DFT results

We ran DFT-r2SCAN on cubic CaPd3O4 (Pm-3n) and found that its intraband plasma frequency is 1.03 eV, its root-mean-square Fermi velocity is 1.91 ×10⁵ m/s and its product of electrical resistivity ρ and carrier mean free path λ is 103 ×10⁻¹⁶ Ω m².